DFT results

- (111)-oriented SrTiO$_{3}$/CaHfO$_{3}$ perovskite superlattice, 2/2 cation-layer stacking, stress-free: r2SCAN+rVV10 (remark: not checked against measurements) energy with respect to 0.5 SrTiO$_{3}$ + 0.5 CaHfO$_{3}$ in their perovskite phases 129.9 meV per formula unit